Calculated properties

compound  space group  system  method  remark  result
TiNbMoGe  No. 99  -  r²SCAN  -  average volume per atom 16.1 Å^3/atom
Pt3Rh  No. 221  constrained to the Mn3Rh lattice  LDA  -  D(E) averaged from about 0.2 eV below to about 0.2 eV above E_F 1.087 states/eV per atom; average v_F 5.660 10⁵ m/s
Zn2ScPd2  No. 12  -  HSE06  -  calculated electronic band gap 0.00 eV
TiSi4C5  No. 82  -  r²SCAN  -  effective mass of electrons 0.93 m_e
Sn7Se2Te5  No. 12  [100], [010] shear strain component = +3%  r²SCAN  doubtful: differences from other cells or methods may come from unequal k-meshes, smearings or other settings; without LO-TO splitting  highest-frequency Γ mode without LO–TO splitting 130 cm-1
brownmillerite Sr2In2O5  No. 46  -  HISS  -  calculated minimum direct band gap 3.025 eV
MgP2O6  C2/m  -  PBEsol  doubtful  reciprocal of the direction-averaged inverse hole effective mass 1.914 m_e
B4N2PAs  No. 160  uniaxial [0001] strain of -1%  HSE06  -  calculated minimum direct band gap 1.656 eV; strain energy E_s 1.693 meV per atom; uniaxial stress σ (positive in tension) -5.997 GPa
Hf2AgNi3Al2  P-4m2  -  r2SCAN+rVV10  -  formation enthalpy -0.46 eV/atom
Al3B2P5  R3m  -  PET-MAD-S 1.6 (machine-learned potential)  -  K_0 96 GPa
LiCdPS4  No. 82  -  BEEF-vdW  -  average volume per atom 24.2 Å^3/atom
CsKCaH4  No. 107  -  PBEsol+D3(BJ)  -  effective mass of electrons 0.72 m_e